Simulation summary

1. a free-standing (100) film of 6 cation layers cut from antipolar orthorhombic (Pbca) HfO2, indexed on a 10.0 × 5.2 × 5.0 Å cell, bare: r2SCAN+rVV10 (remark: not checked against measurements; the k-mesh can miss a band edge) EA (bulk band edge, mean of both faces) 3.06 eV
2. vacuum-separated Hf0.5Zr0.5O2 (001) slab containing 2 cation planes and constructed from the non-centrosymmetric orthorhombic structure (space group Pca2_1), spontaneous polarization along c, Hf/Zr/Hf/Zr plane sequence, top and bottom surfaces each with 2 H2O added per 26 Å²: r2SCAN+rVV10 (remark: not checked against measurements; it may have no barrier to the lower form; sensitive to the arrangement of H; only metastable; the k-mesh can miss a band edge) χ (bulk CBM, P⁺ surface) 1.02 eV, EA (bulk band edge, negative polar face) 1.34 eV